potassium germanium iodide in Pm-3m, cubic by PBEsol → G_Hill 11.91 GPa, modulus of elasticity (Hill average) 30.09 GPa, C11 49.34 GPa, C12 7.09 GPa, C44 7.96 GPa